1. monoclinic NbAs₂ (001) on rhombohedral ZnSnF₆ (01-12): r2SCAN+rVV10 (remark: this method failed a lab check: work of separation) work of separation 1.82 J m⁻²
2. cubic TbHg (100) on K2NiF4-type Ba₂ZrS₄ (001): r2SCAN+rVV10 (remark: this method failed a lab check: work of separation) work of separation 1.32 J m⁻²
3. orthorhombic Rb₂Se₃ (010) on orthorhombic Bi₂SiO₅ (100): r2SCAN+rVV10 work of separation 0.601 J m⁻², minimum atom–atom distance between film and substrate 2.75 Å, interface dipole barrier -1.26 eV
4. tetragonal Sn (100) on B1 TbTe (100): r2SCAN+rVV10 work of separation 1.37 J m⁻², minimum atom–atom distance between film and substrate 3.14 Å, ΔΦ (Sn relative to TbTe) 0.755 eV
5. cubic LaSe (100) on tetragonal NiF₂ (100): r2SCAN+rVV10 (remark: this method failed a lab check: work of separation) work of separation 1.21 J m⁻²
6. bct In (101) on monoclinic Pt₆Si₅ (001), fit 2: r2SCAN+rVV10 work of separation 2.25 J m⁻², minimum atom–atom distance between film and substrate 2.71 Å, ΔΦ (In relative to Pt₆Si₅) -1.31 eV
7. cubic HfO₂ (110) on cubic ZnTe (110): r2SCAN+rVV10 work of separation 0.801 J m⁻², minimum atom–atom distance between film and substrate 1.85 Å, interface dipole barrier -1.45 eV
8. face-centered cubic Al (111) on monoclinic Pt₆Si₅ (001): r2SCAN+rVV10 work of separation 2.88 J m⁻², minimum atom–atom distance between film and substrate 2.42 Å, ΔΦ (Al relative to Pt₆Si₅) -1.08 eV
9. zinc-blende BN (110) on InSe (0001) (P-6m2): r2SCAN+rVV10 work of separation 0.335 J m⁻², minimum atom–atom distance between film and substrate 3.26 Å, interface dipole barrier 0.131 eV
10. P-42m AgIn5Se8(001) on Fm-3m GeTe(100): r2SCAN+rVV10 work of separation 0.466 J m⁻², minimum atom–atom distance between film and substrate 2.90 Å, interface dipole barrier 0.274 eV
11. tetragonal NbP (103) on tetragonal TaAs (103): r2SCAN+rVV10 work of separation 2.55 J m⁻², minimum atom–atom distance between film and substrate 2.65 Å, ΔΦ (NbP relative to TaAs) 0.125 eV
12. cubic GaP (110) on Nowotny–Juza LiZnP (110): r2SCAN+rVV10 work of separation 1.68 J m⁻², minimum atom–atom distance between film and substrate 2.41 Å, interface dipole barrier 0.969 eV
13. cubic LaMg (110) on tetragonal Nb₅Si₃ (110), fit 2: r2SCAN+rVV10 work of separation 2.57 J m⁻², minimum atom–atom distance between film and substrate 2.67 Å, ΔΦ (LaMg relative to Nb₅Si₃) -0.756 eV
14. rhombohedral Ca₂AsI (0001) on cubic InP (111)A, fit 3: r2SCAN+rVV10 work of separation 0.556 J m⁻², minimum atom–atom distance between film and substrate 2.96 Å, interface dipole barrier 0.110 eV
15. P63/mcm Zr5Si3(0001) on P-3m1 Pr2O3(0001): r2SCAN+rVV10 (remark: this method failed a lab check: work of separation) work of separation 1.84 J m⁻²
16. Cmcm CaTi2O4(001) on P63/mmc TaS2(0001): r2SCAN+rVV10 work of separation 2.36 J m⁻², minimum atom–atom distance between film and substrate 2.71 Å, ΔΦ (CaTi₂O₄ relative to TaS₂) -3.16 eV
17. tetragonal TiAl₃ (001) on face-centered cubic Au (100), fit 3: r2SCAN+rVV10 work of separation 3.60 J m⁻², minimum atom–atom distance between film and substrate 2.57 Å, ΔΦ (TiAl₃ relative to Au) -0.840 eV
18. P63/mmc WB2(0001) on P-6m2 WN(10-10), fit 4: r2SCAN+rVV10 work of separation 3.57 J m⁻², minimum atom–atom distance between film and substrate 2.08 Å, ΔΦ (WB₂ relative to WN) -0.0889 eV
19. antifluorite Ir₂P (110) on tetragonal PbTiO₃ (100), fit 2: r2SCAN+rVV10 (remark: this method failed a lab check: work of separation) work of separation 1.46 J m⁻²
20. bct In (110) on cubic TiN (100): r2SCAN+rVV10 work of separation 0.929 J m⁻², minimum atom–atom distance between film and substrate 2.63 Å, ΔΦ (In relative to TiN) 1.24 eV
21. body-centered cubic Na (111) on 413 MAX phase AlTi₄N₃ (0001): r2SCAN+rVV10 work of separation 1.48 J m⁻², minimum atom–atom distance between film and substrate 2.94 Å, ΔΦ (Na relative to AlTi₄N₃) -2.20 eV
22. P63/mmc TaS2(0001) on P63mc CdSe(0001)A: r2SCAN+rVV10 (remark: this method failed a lab check: work of separation) work of separation 0.370 J m⁻²
23. SiC (110) (F-43m) on rhombohedral GeTe (11-20): r2SCAN+rVV10 work of separation 2.14 J m⁻², minimum atom–atom distance between film and substrate 2.02 Å, interface dipole barrier 0.672 eV
24. Pm-3m ScRh3(110) on P63/mcm Zr5Ge3(10-10): r2SCAN+rVV10 work of separation 5.05 J m⁻², minimum atom–atom distance between film and substrate 2.44 Å, ΔΦ (ScRh₃ relative to Zr₅Ge₃) 0.863 eV